DFT results

formula, space group, case, theory, average volume per atom [A^3/atom]
BN2Sc, "C2/m, no. 12", -2% uniaxial strain along [100], PET-OMat-S (machine-learned potential), 9.3
Ga4Si2TeSe, I-4, at 4 GPa, PBEsol, 23.2
Cl6NiSr, "R-3, no. 148", -, r2SCAN, 24.4
MoSe6W2, "P-6m2, no. 187", at 1 GPa, PET-OMat-S+D3(BJ) (machine-learned potential), 20.0
Fe2MnNi5Pt2, "P4/mmm, no. 123", +0.5% uniaxial strain along [100], PBEsol, 11.9
Hf3S2Se6Ti, "P3m1, no. 156", -, MACE-MPA-0+D3(BJ) (machine-learned potential), 22.6
Mn3Ni, "P-4m2, no. 115", -, PBEsol, 10.4
CdHgOTe, P-4, +1.5% biaxial strain in the (001) plane, MACE-MPA-0+D3(BJ) (machine-learned potential), 24.3